DFT results

Q: What does ωB97X-D3(BJ) give for the Ir(CO)<sub>4</sub>···OH product complex formed by gas-phase abstraction from IrH(CO)<sub>4</sub> by atomic oxygen (triplet state)?
A: The Ir–H separation for the bond that undergoes scission in the reaction is 2.56 Å, the Mayer bond order of the Ir–H bond broken in the reaction is 0.07, the O–H distance (bond formed in the reaction) is 0.99 Å and the O-H MBO (bond formed on reaction) is 0.91.